With rev-vdW-DF2, we obtain for the (110) surface plane of TaTcIrAl (space group #216) (thickness t = 10.9 Å) (remark: doubtful: it includes the strain energy of another functional's geometry) a γ_surf of 2.93 J/m2. With BEEF-vdW, we obtain for a neutral vacant Au site (next to 1 Au, 1 Cu and 6 Sn) in AuCuInSn3 (space group #156) (36-atom supercell, referenced to the pure elements) (remark: doubtful: it includes the strain energy of another functional's geometry) an energy of formation of 0.32 eV. Calculations on the (100) surface plane of BaZnIn3 (space group #107) (thickness t = 9.4 Å) with r2SCAN+rVV10 yield a near-Fermi-level density of states (DOS, window half-width ≈ 0.2 eV) of 0.566 states/eV per atom. With r2SCAN meta-GGA, we obtain for LaYSbBi (space group #160) a near-Fermi-level density of states (DOS, window half-width ≈ 0.4 eV) of 0.129 states/eV per atom.